Calculated properties

1. aluminum nitride (AlN), -2.4% uniaxial strain along [11-20]: r²SCAN+D3(BJ) conduction-band effective mass 0.31 m0